According to r2SCAN+rVV10, the reaction Si-O + HCl → Si-Cl + H-O of one molecule with one Si-O bond in porous organosilicate glass (SiCOH) with two methyl groups to three Si (modelled as Si27C18O45H54) (at one 1.64 Å bond picked for a low transition state, with the attacked Si bonded to 3 O and 1 C, and the leaving O to 2 Si at an angle of 133° to the bond, in the product) (remark: the glass is a bond-switching model) has an attacked-Si Bader charge of 3.08 e, a Bader effective charge of the departing O atom of -1.47 e, a Bader effective charge of the Cl atom originating from the molecule of -0.77 e and a Bader charge on the transferred H atom of 0.64 e.